Computed values

Compound, Symmetry, Case, Theory, Remark, Result
BaO₃Pt, "P6₃mc, hexagonal", -, LDA, doubtful: it includes the strain energy of another functional's geometry, ΔHf -1.8 eV atom⁻¹
Hg₂Te₅Zn₃, "R3m, rhombohedral", "(11-20) surface, 8.8 Å film", HSEsol, -, theoretical energy gap 1.9 eV
AsSn, "I4mm, tetragonal", "(100) surface, 7.9 Å film", PBEsol, -, work function φ 4.5 eV
GeSi₃TiZr, "C222₁, orthorhombic", -, AM05, -, electronic density of states near the Fermi level (within about 0.4 eV) 0.382 states/eV per atom